Simulation summary

At the revPBE level, a sheet of NaGaSeTe (on the lattice of InGaSeTe) shows a computed band gap Eg of 0.00 eV.
At the PBE+SOC level, a sheet of MoS2 (-2% uniaxial strain along a shortest lattice vector) shows an ionization potential of 5.85 eV.
At the LDA level, BiSbSeTe₂ (space group R3m) shows a ΔHf of -0.22 eV per atom.
According to PET-OMat-S (machine-learned potential), TaRu₃ (space group Pm3̄m) (+1% uniaxial strain along [110]) has a ΔE vs. the undeformed cell of 1.359 meV per atom and a σ_uniaxial (tensile > 0) of 2.896 GPa.
At the PBEsol level, Ba₂CoTaO₆ (space group P4/mmm) (at 12 GPa) shows an electronic density of states near the Fermi level (within about 0.2 eV) of 0.392 states/eV per atom, a degree of spin polarisation around EF of -67.91 % and a largest on-site spin moment of 1.270 μ_B.
According to PBE0@PBE, Mg₃ZnO₄ (space group C2/m) has a computed band gap Eg of 5.59 eV.
At the PBE level, chalcopyrite ZnGeP2 (space group I-42d) (-1% biaxial strain in the (001) plane) shows an electron band mass of 0.22 m_0.
At the PET-MAD-S 1.6 (machine-learned potential) level, HfZrTiN3 (space group P3m1) (remark: without LO-TO splitting) shows a maximum zone-center phonon frequency (no LO-TO splitting) of 538 cm-1.
According to SevenNet-0 (machine-learned potential), hexagonal WC (space group P-6m2) (remark: without LO-TO splitting) has a maximum zone-center phonon frequency (no LO-TO splitting) of 467 cm-1.
At the LDA level, 3R-NbS₂ shows an average volume per atom of 18.0 Å^3/atom.
According to GFN1-xTB (tight binding), TiRu3O8 (space group Immm) (-0.8% biaxial strain in the (001) plane) has a ΔE vs. the undeformed cell of 1.496 meV per atom and a ⟨σ∥⟩ (tension positive) of -3.123 GPa.
According to PBEsol, Pd₄Au₃Ag₂In₃ (space group P3̄m1) (at 9 GPa) has an electronic density of states near the Fermi level (within about 0.4 eV) of 0.317 states/eV per atom.
According to r2SCAN, W₃MoGeSi₇ (space group Pm) has an electronic density of states near the Fermi level (within about 0.4 eV) of 0.110 states/eV per atom.
At the LDA level, GaAlP₂ (space group P4̄m2) (at 1.5 GPa) shows an average volume per atom of 19.5 Å^3/atom.
According to LDA, InGaTe₂ (space group I4/mcm) (at 4 GPa, started as I4/mcm) has an average volume per atom of 24.9 Å^3/atom.
According to PBE+U, Sr₃SmV₂O₉ (space group P6₃/mmc) has an a of 5.750 Å and a c-axis length of 14.96 Å.
At the rev-vdW-DF2 level, GeSnO₂ (space group P4mm) shows a GH of 23.48 GPa, an E_Hill of 59.72 GPa, a C11 of 101.3 GPa, a C12 of 96.96 GPa and a C13 of 12.00 GPa.
According to LDA, Ga₂AlAs₃ (space group P3m1) (remark: without LO-TO splitting) has a maximum zone-center phonon frequency (no LO-TO splitting) of 369 cm-1.
At the PBE level, Ga2AlPAs2 (space group P3m1) (-0.5% biaxial strain in the (0001) plane) shows a ΔE vs. the undeformed cell of 0.563 meV per atom and a ⟨σ∥⟩ (tension positive) of -0.805 GPa.
According to PW91, AuAg₃Sn₄ (space group P2/m) has a B0 of 62 GPa.
At the PBEsol level, cubic perovskite YAlO3 (space group Pm-3m) shows a ΔHf of -3.30 eV per atom. Experimentally, YAlO3 (perovskite, Pnma) has a formation enthalpy of -1813.4 kJ/mol, or -3.7589 eV/atom (298 K).
According to GW (G0W0@PBE), B3 AlSb has a computed band gap Eg of 1.70 eV. In the lab, AlSb (F-43m) shows a band gap of 1.6 eV (300 K).
According to PBE+U, CsMnCoF5 (space group Imma) has a magnetic moment of 0.25 μB/atom.
At the PBEsol level, HfTiN₂ (space group P6̄m2) (remark: without LO-TO splitting) shows a maximum zone-center phonon frequency (no LO-TO splitting) of 691 cm-1.